DFT results

Task: estimate the r2SCAN+rVV10 result for the reaction [CHO2]* + HfCl4 → Cl* + [CHO2]HfCl3* at a full inhibitor layer of HCOOH (bound by HCOOH → CHO2* + ½ H2; 7.6 per nm²) on clean ruthenium (0001) surface (in-plane cell area 1.57 nm²) (remark: not checked against measurements; the top may be a constrained point on the way into the layer).
Answer: transition-state energy referenced to the reactants at infinite separation -0.40 eV

Task: estimate the rev-vdW-DF2//r2SCAN+rVV10 result for the reaction Si2H6 → SiH2(SiH3)* + H* (opening one of the surface's Si-Si bonds) on Si(100)-(2×1), with one Cl on each dimer atom (1.18 nm² cell) (remark: r2SCAN+rVV10 missed its lab check on barriers; a higher saddle may lie on the way).
Answer: transition-state energy referenced to the reactants at infinite separation 1.81 eV

Task: estimate the r2SCAN+rVV10 result for the reaction HfCp(OMe)3 → C8H13HfO3* + H* (by C-H scission; HfCp(OMe)3 = (cyclopentadienyl)trimethoxohafnium) at a full inhibitor layer of acetylacetone (enol) (bound by Hacac → C5H7O2* + ½ H2; 2.7 per nm²), less one molecule per cell, on clean tungsten (110) surface (in-plane cell area 1.48 nm²) (remark: not checked against measurements; from a constrained structure, not a true saddle).
Answer: transition-state energy referenced to the reactants at infinite separation -1.29 eV, activation energy E$_{a}$ referenced to the adsorbed state 0.93 eV and ΔE$_{TS}$, inhibited minus uninhibited surface, each at its best site 2.00 eV

Q: What does optB88-vdW//r2SCAN+rVV10 give for the reaction O-H* + HfCp2Me2 → O-Hf(C5H5)2Me* + CH4 (HfCp2Me2 = bis(cyclopentadienyl)dimethylhafnium) at a full inhibitor layer of trimethoxy(propyl)silane (bound by Si(nPr)(OMe)3 + H* → SiC5H13O2* + CH4O; 2.5 per nm²), less one molecule per cell, on amorphous HfO$_{2}$ surface bearing 6.7 OH groups per nm² (in-plane cell area 1.19 nm²) (remark: not checked against measurements; one patch of a glass that a learned potential made)?
A: The transition-state energy referenced to the reactants at infinite separation is 0.12 eV, the activation energy E$_{a}$ referenced to the adsorbed state is 1.39 eV, the ΔE$_{TS}$, inhibited minus uninhibited surface, each at its best site is 0.58 eV, the reaction energy to the adsorbed products, relative to the separated reactants is -1.93 eV and the ΔE$_{rxn}$ (separated reactants → separated products) is -2.02 eV.

Task: estimate the r2SCAN+rVV10 result for the reaction [C2H5O]* + Ru(dmbd)(CO)3 → [C2H5O]Ru(dmbd)(CO)2* + CO (Ru(dmbd)(CO)3 = tricarbonyl(2,3-dimethylbutadiene)ruthenium) at a full inhibitor layer of ethanol (bound by EtOH → C2H5O* + ½ H2; 6.7 per nm²) on clean TiN (100) facet (in-plane cell area 1.78 nm²) (remark: not checked against measurements; from a constrained structure, not a true saddle).
Answer: transition-state energy referenced to the reactants at infinite separation 4.90 eV and activation energy E$_{a}$ referenced to the adsorbed state 5.34 eV

Q: What does r2SCAN+rVV10 give for the reaction Ru(EtCp)2 → Ru(EtCp)* + EtCp* (Ru(EtCp)2 = bis(ethylcyclopentadienyl)ruthenium) at a full inhibitor layer of butylphosphonic acid (bound by BuPO3H2 → PC4H10O3* + ½ H2; 5.9 per nm²) on clean molybdenum (110) surface (in-plane cell area 1.54 nm²) (remark: not checked against measurements; a structure isn't fully relaxed; a surface atom is drawn up, over an unknown barrier; from a constrained structure, not a true saddle; its electronic state is in doubt)?
A: The transition-state energy referenced to the reactants at infinite separation is 8.99 eV, the activation energy E$_{a}$ referenced to the adsorbed state is 9.54 eV and the ΔE$_{TS}$, inhibited minus uninhibited surface, each at its best site is 11.47 eV.

Q: What does rev-vdW-DF2//r2SCAN+rVV10 give for the reaction C5HF6O2* + H2 → Hhfac + H* at a full inhibitor layer of hexafluoroacetylacetone (enol) (bound by Hhfac → C5HO2F6* + ½ H2; 2.7 per nm²) on bare Cu(111) (1.48 nm² cell) (remark: r2SCAN+rVV10 missed its lab check on layers' densities and losses; a lower path may exist)?
A: The transition-state energy referenced to the reactants at infinite separation is 0.56 eV and the greatest barrier out of a local minimum on the reaction path is 0.40 eV.

Task: estimate the rev-vdW-DF2//r2SCAN+rVV10 result for the reaction O-H* + Mo(cht)(CO)3 → O-Mo(CO)3(cht·H)* (Mo(cht)(CO)3 = tricarbonyl(cycloheptatriene)molybdenum) at a full inhibitor layer of trimethoxy(propyl)silane (bound by Si(nPr)(OMe)3 + H* → SiC5H13O2* + CH4O; 2.8 per nm²) on amorphous SiO$_{2}$ surface bearing 4.1 OH groups per nm² (in-plane cell area 1.45 nm²) (remark: not checked against measurements; from a constrained structure, not a true saddle; one patch of a glass that a learned potential made; the slab has a lower form).
Answer: transition-state energy referenced to the reactants at infinite separation 2.41 eV, activation energy E$_{a}$ referenced to the adsorbed state 2.96 eV and ΔE$_{TS}$, inhibited minus uninhibited surface, each at its best site 2.36 eV